* Yb2CoNi3Si4 (C222): DFT-PBEsol spin polarization ratio near the Fermi energy 1.49 %, largest on-site spin moment 0.368 Bohr magnetons, energy of mixing ΔE_mix (reference states: YbNi2Si2 and YbCo2Si2, both in space group I4/mmm) 9.499 meV atom⁻¹
* Al3NiRh2 (P4/mmm): SevenNet-0 (machine-learned potential) compression modulus 177 GPa
* InAl5N5As (P3m1), C substituting for N (site 1 of 5), 1 in 15: DFT-r2SCAN cell parameter a 3.268 Å, c-axis lattice parameter 16.77 Å, average distance from the impurity site to the 4 nearest atoms 1.941 Å, ΔV/V (per-atom volumes) 0.895 %
* Hf3Ti3Al2 (Pmmm): DFT-HSE06 electronic density of states near the Fermi level (within about 0.4 eV) 0.687 states/eV per atom